Within HSE06, MgRuO<sub>4</sub> (space group Pnc2) (-0.8% biaxial strain in the (001) plane) is found to have an energy relative to the unstrained cell of 0.985 meV/atom and a mean in-plane stress, positive in tension of -1.864 GPa.